Relaxed structures from a DFT study of the gas-phase ligand exchange CuI + Al(CH3)2Cl → CuCl + Al(CH3)2I

They can include metastable forms and fragments. Learned potentials proposed many of the starting structures.

An intermediate (1 Al, 2 C, 1 Cl, 1 Cu, 6 H and 1 I atoms, singlet), relaxed in ωB97X-D3(BJ):
12
pbc="F F F"
Cu 1.401 -1.743 1.723
I -0.724 -0.915 2.557
Al 0.117 -0.101 0.054
C 0.525 1.781 0.291
H 1.26 1.934 1.098
H -0.379 2.358 0.552
H 0.947 2.218 -0.631
C -1.135 -0.956 -1.159
H -1.152 -2.049 -1.012
H -0.864 -0.766 -2.212
H -2.162 -0.585 -1.004
Cl 2.165 -1.175 -0.259

The reactants' complex (1 Al, 2 C, 1 Cl, 1 Cu, 6 H and 1 I atoms, singlet), relaxed in ωB97X-D3(BJ):
12
pbc="F F F"
Cu -0.618 -1.471 -1.6
I 1.468 -2.547 -0.918
Al 0.176 -0.537 0.448
C -1.461 0.177 -0.748
H -2.4 -0.213 -1.193
H -1.166 1.078 -1.307
H -1.813 0.507 0.248
C 1.433 0.912 0.701
H 0.957 1.772 1.204
H 1.838 1.266 -0.262
H 2.283 0.593 1.324
Cl -0.699 -1.537 2.103
